DFT results

Compound & Symmetry & Case & Functional & Formation energy [eV] \\
\hline
rhombohedral BaTa2O3(AsO4)2 & R32, rhombohedral & neutral O monovacancy (VO), under oxygen-rich conditions & r²SCAN & 2.0 \\
rhombohedral lithium aluminate & R-3m, rhombohedral & neutral Al monovacancy (VAl), under aluminum-rich conditions & r²SCAN & 11.9 \\
NaMn2O4 & P2/m & neutral O vacancy, O-rich & r2SCAN+U & 2.9 \\
tetragonal strontium manganese niobium oxide Sr2MnNbO6 & I4/m, tetragonal & neutral O monovacancy (VO), under oxygen-rich conditions & r²SCAN & 4.6 \\